Within vdW-DF, an Ag-for-Ir substitution (Ag<sub>Ir</sub>) (site 2 of 2) in Ir<sub>3</sub>Mg<sub>2</sub>Zn<sub>3</sub> (Amm2, No. 38) (on 1 of 9 sublattice sites) is found to have an average DOS within approximately ±0.4 eV of the Fermi level of 0.356 states/eV per atom.

A Hf-for-W substitution (Hf<sub>W</sub>) in tetragonal O<sub>3</sub>W (P4/ncc, No. 130) (on 1 of 8 sublattice sites) was studied in CAM-B3LYP, where its calculated maximum gap around the Fermi energy equals 2.173 eV and its calculated highest occupied to lowest unoccupied eigenvalue gap equals 0.000 eV. Measurements on O3W (P21/c) find a band gap of 2.6 eV (n-type).

Within DFT (LDA), V substituting for Cu in 2H-ScCuO2 (P63/mmc) (25% V) (remark: doubtful: the moment doesn't fit the electron count, so bands are partly filled on this k-mesh) is found to have a total spin moment per cell of 1.821 μB and a maximum site-projected spin moment of 1.433 μB.

Within DFT-HSE06, a (001) slab of CuPtSb (Cmce, No. 64) (slab thickness = 6.4 Å) (remark: doubtful) is found to have a vacuum work function of 4.7 eV.

Within PET-OMat-S (machine-learned potential), In₂GaAlTe₄(100) surface (I4̄2m) (12.4 Å thick film) is found to have a surface energy of 0.1 J m-2.

Within DFT-HSE06, Cd<sub>3</sub>KLiO<sub>4</sub> (Cm, No. 8) is found to have a cell length a of 11.85 Å, a lattice constant b of 3.615 Å, a cell length c of 8.636 Å and a conventional unit-cell parameter β of 132.5 °.

Within DFT-PBEsol, Pb substituting for Al (next to 12 Ag) in Ag7Al3 (P-1) (1 in 9) is found to have an average DOS within approximately ±0.4 eV of the Fermi level of 0.267 states/eV per atom.

Within PBE0-1/3, a neutral Se monovacancy (V<sub>Se</sub>) (next to 2 Al and 1 Ga) in AlGaSSe<sub>2</sub> (Cc, No. 9) (periodic cell with 30 atoms) is found to have a calculated maximum gap around the Fermi energy of 4.048 eV and a calculated highest occupied to lowest unoccupied eigenvalue gap of 4.048 eV.

Co<sub>2</sub>Ge<sub>4</sub>La<sub>3</sub> (C2/m, No. 12) was studied in DFT-HSE06 (remark: doubtful: it includes the strain energy of another functional's geometry), where its formation energy from the elements equals -0.6 eV/atom.

Si<sub>2</sub>Sn<sub>3</sub> (Imm2, No. 44) was studied in DFT-PBEsol (remark: doubtful: it relaxed to a cell whose proportions differ from the given one's by over 8%), where its average DOS within approximately ±0.4 eV of the Fermi level equals 0.107 states/eV per atom.

Within HSE12, a (110) slab of CdTe<sub>2</sub>Zn (Pmc2<sub>1</sub>, No. 26) (slab thickness = 11.5 Å) is found to have a CBM depth below vacuum of 3.4 eV.

Y substituting for La in La2Ni9Si (Cmmm) (1 in 6) was studied in rev-vdW-DF2, where its average DOS within approximately ±0.4 eV of the Fermi level equals 0.910 states/eV per atom.

Within DFT-HSE06, a P-for-N substitution (P<sub>N</sub>) (6-fold site) in Mg<sub>3</sub>N<sub>2</sub> (P6<sub>3</sub>/mmc, No. 194) (on 1 of 28 sublattice sites) is found to have a calculated maximum gap around the Fermi energy of 2.486 eV and a calculated highest occupied to lowest unoccupied eigenvalue gap of 2.486 eV. In the lab, undoped Mg3N2 (anti-bixbyite, Ia-3) shows a band gap of 2.8 eV.

A neutral In interstitial (In<sub>i</sub>) in AlAs<sub>2</sub>In<sub>3</sub>P<sub>2</sub> (C2, No. 5) (vs. pure elements, 32 atoms/cell) was studied in DFT-PBEsol (remark: doubtful), where its formation energy E<sub>f</sub> equals 3.3 eV.

Within DFT-r2SCAN, a (001) slab of Ge<sub>2</sub>Hf<sub>3</sub>Ni (Pnma, No. 62) (slab thickness = 10.2 Å) is found to have an average DOS within approximately ±0.2 eV of the Fermi level of 0.611 states/eV per atom.

Within HSE12s, a (10-11) slab of Mo<sub>6</sub>V (R-3m, No. 166) (slab thickness = 11.2 Å) (remark: doubtful: it includes the strain energy of another functional's geometry) is found to have a surface energy of 3.5 J m-2.

Within SevenNet-l3i5 (machine-learned potential), Cr<sub>5</sub>MoP<sub>4</sub>Zr (Amm2, No. 38) is found to have a Hill shear modulus of 59.77 GPa, a Hill Young's modulus E<sub>H</sub> of 161.1 GPa, an ω<sub>max</sub>(Γ) of the simulation cell of 414.0 cm⁻¹, a VRH Poisson's ratio of 0.347, a longitudinal acoustic velocity (polycrystalline average) of 6.220 km s⁻¹ and a transverse sound velocity v<sub>t</sub> of the polycrystalline aggregate of 3.007 km s⁻¹.

Within SevenNet-l3i5 (machine-learned potential), a neutral Hf-on-Ga antisite in Hf3GaC (Cmcm) (30-atom cell, from the pure elements) is found to have a formation energy E<sub>f</sub> of 2.2 eV.

Within HISS, a (11-20) slab of MoN<sub>2</sub>Zn (P6<sub>3</sub>/mmc, No. 194) (slab thickness = 4.3 Å) is found to have a calculated energy band gap of 0.9 eV.

Within DFT-HSE06, the (010) surface of Al5P3As2 (Cm) (5.9 Å film) is found to have a CBM depth below vacuum of 4.9 eV.

Within DFT-PBEsol, a (0001) slab of Co<sub>3</sub>Mn (R-3m, No. 166) (slab thickness = 9.9 Å) is found to have an average DOS within approximately ±0.2 eV of the Fermi level of 1.607 states/eV per atom and a spin polarization ratio near the Fermi energy of 25.05 %.

Within DFT-HSE06, Fe<sub>4</sub>Ge<sub>3</sub>Si<sub>5</sub> (C2, No. 5) is found to have a hole effective mass (harmonic mean over directions) of 0.242 m_0 and an enthalpy of mixing ΔH<sub>mix</sub> from the P42/mnm end members FeGe<sub>2</sub> and FeSi<sub>2</sub> of 17.90 meV per atom.

Au<sub>2</sub>Ca<sub>2</sub>GaMg<sub>3</sub> (Cm, No. 8) was studied in DFT-r2SCAN, where its average DOS within approximately ±0.4 eV of the Fermi level equals 0.452 states/eV per atom.

Within DFT-HSE06, a (10-11) slab of hexagonal OZr (slab thickness = 7.8 Å) is found to have an average DOS within approximately ±0.2 eV of the Fermi level of 0.199 states/eV per atom.